crystal	space group	case	method	distance from the C atom to its nearest neighbour, Ga (charge 0) [Å]	displacement of the C atom from the lattice site (charge 0) [Å]
wurtzite gallium nitride	P6<sub>3</sub>mc, hexagonal	point defect C<sub>N</sub>	DFT (r2SCAN)	1.95	0.03